Calculated properties

Crystal & Symmetry & Theory & Result \\
\hline
RhCd$_3$Cu$_4$ & I4/mmm & HISS & frequency of the lowest Γ-point optical mode (negative values denote imaginary frequencies) 69.01 cm⁻¹ \\
AuPdNiGa & Pmmm & OFR2 & ΔE$_f$ -0.30 eV atom⁻¹ \\
FeNi$_2$Ge & Fm-3m & DFT-r2SCAN & volume per atom 11.6 Å^3/atom \\
CdBe$_3$S$_3$Te & R3m & N12 & elastic stiffness constant C$_{13}$ 35.40 GPa; elastic stiffness constant C$_{33}$ 119.6 GPa; elastic stiffness constant C$_{44}$ 35.17 GPa; polycrystalline Poisson's ratio ν (Hill average) 0.267; speed of sound (longitudinal, polycrystalline) 5.514 km s⁻¹; v$_t$ (polycrystal) 3.110 km s⁻¹ \\